DFT results

Task: estimate the optB88-vdW result for WC-type vanadium nitride (space group P-6m2, No. 187) (remark: without LO-TO splitting).
Answer: maximum zone-center phonon frequency (no LO-TO splitting) 579 1/cm

Q: What does LDA give for Mo3Si5C8 (space group P3m1, No. 156)?
A: The volume is 11 Å3/atom.